First-principles data

transition-state theory on optB88-vdW//r2SCAN+rVV10 (no better than guessing on published processes) run on bare Cu(111) versus bare amorphous Al2O3, initial uptake of HfCl4 after the inhibitor (dimethylamino)trimethylsilane (100 Pa; a full layer wherever it stays), precursor at 10 Pa (remark: r2SCAN+rVV10 missed its lab check on sticking probabilities; first steps on ideal surfaces, not a film's selectivity; one patch of a glass that a learned potential made; the limits are for a further step that takes 1 s or no time; this approach missed its lab check on selectivity; uptake on bare Al2O3 may be too high) finished: lower limit of log10 of the uptake rate on Cu(111) over that on bare Al2O3 (150 °C) = -8.1, lower limit of log10 of the uptake rate on Cu(111) over that on bare Al2O3 (250 °C) = -9.6, lower limit of log10 of the uptake rate on Cu(111) over that on bare Al2O3 (350 °C) = -10.6, upper limit of log10 of the uptake rate on Cu(111) over that on bare Al2O3 (150 °C) = 0.0, upper limit of log10 of the uptake rate on Cu(111) over that on bare Al2O3 (250 °C) = 0.0, upper limit of log10 of the uptake rate on Cu(111) over that on bare Al2O3 (350 °C) = 3.7